With r2SCAN+rVV10, we obtain for the reaction MoOF4 → MoOF3* + F* at a full inhibitor layer of (dimethylamino)trimethylsilane (bound by SiMe3(NMe2) + H* → SiC3H9* + C2H7N; 2.8 per nm²), less one molecule per cell, on a-SiO2 (4.1 OH/nm²) (1.45 nm² cell) (remark: not checked against measurements; an unconfirmed saddle; one patch of a glass that a learned potential made; the slab has a lower form) a transition-state level, with the zero of energy at the separated reactants of 0.04 eV, an activation barrier from the adsorbed state of 0.88 eV and a change in transition-state energy on inhibition, inhibited minus uninhibited, most favourable site on each surface of 0.29 eV. With HSE06-D3(BJ)//r2SCAN+rVV10, we obtain for the reaction N-H* + HfCl4 → N-HfCl3* + HCl at a full inhibitor layer of butylamine (bound by BuNH2 → C4H11N*; 1.7 per nm²), less one molecule per cell, on NH2/NH-terminated amorphous Si3N4 (4.3 NH2/nm², 4.3 NH/nm²) (1.16 nm² cell) (remark: not checked against measurements; from a constrained structure, not a true saddle; its edge-sharing tetrahedra may be unusually reactive; one patch of a glass that a learned potential made; the products lie above the transition state; the slab has a lower form) a transition-state level, with the zero of energy at the separated reactants of -1.86 eV and a change in transition-state energy on inhibition, inhibited minus uninhibited, most favourable site on each surface of -0.36 eV.